According to AM05, Pb2HfZrO6 (I4mm) has a theoretical electronic band gap of 2.19 eV.

According to DFT (PBEsol), Si<sub>4</sub>CGe<sub>3</sub> (Amm2, No. 38) (+1.6% uniaxial strain along [010], other dimensions held) has a theoretical electronic band gap of 0.00 eV.

At the r2SCAN meta-GGA level, PdIr (R-3m) (-2.4% biaxial strain in the (0001) plane) shows a theoretical electronic band gap of 0.00 eV.

At the r2SCAN meta-GGA level, BaSnO<sub>2</sub> (P4mm, No. 99) (-2.25% biaxial strain in the (001) plane, other dimensions held) shows a theoretical electronic band gap of 1.06 eV.

According to rSCAN, LaAl<sub>6</sub> (Pm-3m, No. 221) has a theoretical electronic band gap of 0.00 eV.

According to r2SCANh, Mg<sub>5</sub>ZnO<sub>6</sub> (Cmmm, No. 65) has a theoretical electronic band gap of 4.48 eV.

According to DFT (PBEsol), NbPF (Cmmm) (-2.4% uniaxial strain along [010]) has a theoretical electronic band gap of 0.00 eV.

According to HSE03, Ge<sub>3</sub>Si<sub>3</sub>N<sub>8</sub> (P-6, No. 174) has a theoretical electronic band gap of 4.55 eV.

At the AM05 level, ZrN (P6<sub>3</sub>/mmc, No. 194) (-1% uniaxial strain along [0001]) shows a theoretical electronic band gap of 0.00 eV. As measured, unstrained ZrN (phase not stated) has a band gap of 0 eV (metallic, no gap).

At the HSEsol level, HfZrTi<sub>2</sub>S<sub>8</sub> (P2/m, No. 10) shows a theoretical electronic band gap of 1.03 eV.

At the GLLB-SC level, SnGeSi<sub>8</sub>C<sub>10</sub> (Pm, No. 6) (+5.4% shear strain between [001] and [010]) shows a theoretical electronic band gap of 1.90 eV.

According to DFT (PBE), InGa4AlSb6 (Cm) (-1.5% biaxial strain in the (001) plane) has a theoretical electronic band gap of 0.00 eV.